## GaN(10-10) whose top Ga and N atoms carry one NH2 and one H respectively, after F has displaced 4.1 NH2 per nm², 0.99 nm² cell
HSE06//r2SCAN+rVV10 results
Ev of the slab's upper half relative to E_vac: -7.30 eV
LUMO energy of the top half of the slab with respect to the vacuum level: -3.69 eV

## H-terminated Ge(110) (one H per top Ge atom) with 1.5 HCl per nm² adsorbed, 1.36 nm² cell
r2SCAN+rVV10 results
remark: a rebuilt layer, which a real surface needn't reach; this method missed its lab check on level shifts
Ev of the slab's upper half relative to E_vac: -4.89 eV
LUMO energy of the top half of the slab with respect to the vacuum level: -3.77 eV